DFT results

Formula	Symmetry	System	Functional	Remark	Incompressibility [GPa]
InGa2NSb2	Cm, #8	-	PET-OMat-S (machine-learned potential)	-	55
TaPt6Sn	P4/mmm	on the lattice of TaPt6Ga	DFT-r2SCAN	-	303
tungsten diarsenide	Pa-3, #205	-	PET-MAD-S 1.6 (machine-learned potential)	-	150
LiMnZrS4	Imma	-	PET-OMat-S (machine-learned potential)	doubtful: it relaxed to a cell whose proportions differ from the given one's by over 8%	50
UPS	P4/nmm, #129	-	SevenNet-l3i5 (machine-learned potential)	-	81
Nb2Se	P4/nmm, #129	-	HSE06+D3(BJ)	-	131
SrMg2Au2Al2	R-3m, #166	-	DFT-r2SCAN	-	59
Mg2CdZnS4	P1, #1	-	PET-OMat-S (machine-learned potential)	-	57
Sc5Co4Ga	P4/mmm, #123	-	SevenNet-l3i5 (machine-learned potential)	-	104
YRh2Al2	I4/mmm, #139	-	DFT-HSE06	-	129
PbRh2S6	P-31m, #162	-	DFT-PBEsol	-	90
Cs2KHfOF5	I4mm, #107	-	DFT (LDA)	-	49
Be2Ge2P3Sb	C2	on the lattice of Be2Ge2P3As	PET-MAD-S 1.6 (machine-learned potential)	-	96
yttrium platinum borocarbide	I4/mmm, #139	-	DFT-HSE06	-	220
TiRhPtCu	Pmmm, #47	-	HISS	-	233
Lu2SbBi	R-3m, #166	-	PET-OMat-S (machine-learned potential)	-	55